Calculated properties

One impact of a neutral 15 eV Ar atom on rearranged form of amorphous SiO2 with F (incident along the normal, aimed at a point 0.1 Å from the middle of the widest gap between the top atoms, on a line that passes 1.84 Å from F 0.5 Å below the top and 1.56 Å from O 1.2 Å below the top, slab at 0 K, depths below the host's highest atom, negative above it) was studied in r2SCAN molecular dynamics (remark: one trajectory, not a mean; a learned potential made the glass), where its nearest-neighbor distance of the projectile at t = 53 fs equals 2.56 Å, its nearest-neighbor distance of the projectile at t = 63 fs equals 2.14 Å, its nearest-neighbor distance of the projectile at t = 72.7 fs equals 1.92 Å, its nearest-neighbor distance of the projectile at t = 133.5 fs equals 2.63 Å, its nearest-neighbor distance of the projectile at t = 234.5 fs equals 2.85 Å and its nearest-neighbor distance of the projectile at t = 354.5 fs equals 2.94 Å.
Within r2SCAN molecular dynamics, one impact of a neutral 6.8 eV Xe atom on clean Pt(111) (target at 0 K, bombarded at 45° to the normal, line of incidence 1.09 and 1.00 Å from two Pt atoms in the top surface plane, depth zero at the highest host atom, negative on the vacuum side) (remark: one trajectory, not a mean) is found to have a nearest-neighbor distance of the projectile at t = 1.3 fs of 4.45 Å, a nearest-neighbor distance of the projectile at t = 24 fs of 3.95 Å, a nearest-neighbor distance of the projectile at t = 44.4 fs of 3.56 Å, a nearest-neighbor distance of the projectile at t = 64.9 fs of 3.26 Å, a nearest-neighbor distance of the projectile at t = 85.7 fs of 2.75 Å and a nearest-neighbor distance of the projectile at t = 107.9 fs of 2.24 Å.
Within r2SCAN molecular dynamics, one impact of a neutral 15 eV He atom on bare W(100) (incident along the normal, on a line that passes 1.81 Å from W at the top and 1.89 Å from W at the top, slab at 0 K, depths below the host's highest atom, negative above it) (remark: one trajectory, not a mean) is found to have a nearest-neighbor distance of the projectile at t = 0.5 fs of 3.52 Å, a nearest-neighbor distance of the projectile at t = 2.9 fs of 2.98 Å, a nearest-neighbor distance of the projectile at t = 5.4 fs of 2.50 Å, a nearest-neighbor distance of the projectile at t = 7.8 fs of 2.10 Å, a nearest-neighbor distance of the projectile at t = 10.4 fs of 1.86 Å and a nearest-neighbor distance of the projectile at t = 13.2 fs of 1.72 Å.
One impact of a neutral 50 eV Ar atom on bare Si(100)-p(2×2) surface with asymmetric dimers (target at 0 K, bombarded at normal incidence, line of incidence 1.79 Å from Si in the surface plane and 0.84 Å from Si 1.4 Å beneath it, depth zero at the highest host atom, negative on the vacuum side) was studied in r2SCAN molecular dynamics (remark: one trajectory, not a mean), where its nearest-neighbor distance of the projectile at t = 27.3 fs equals 1.51 Å, its nearest-neighbor distance of the projectile at t = 74.9 fs equals 2.35 Å, its nearest-neighbor distance of the projectile at t = 207 fs equals 2.85 Å, its nearest-neighbor distance of the projectile at t = 279 fs equals 2.83 Å and its nearest-neighbor distance of the projectile at t = 357 fs equals 4.09 Å.